DFT results

optB88-vdW gives rhombohedral LaNiO3 a density of states N(E) averaged over approximately EF ± 0.4 eV of 0.352 states/eV per atom.

rev-vdW-DF2 predicts that V2Ta3Nb2C7 (R3m) (remark: doubtful: it includes the strain energy of another functional's geometry) has a ΔEf of -0.6 eV atom⁻¹.